First-principles data

We ran hybrid DFT (HSE06) on the complex formed by zirconium on the lanthanum site and the oxygen self-interstitial in hexagonal lanthana (P-3m1) (charge 0, spin 1/2, about Cs symmetry, nucleus: La with 7 O at 2.37 to 2.72 Å, 2.42 Å from the atom with the most spin) (remark: this charge is never the stable one; the isotropic part lacks core polarization) and found that its ¹³⁹La isotropic hyperfine coupling constant is 61.6 MHz and its axial component T of the ¹³⁹La A-tensor (A∥ = a_iso + 2T) is 21.0 MHz.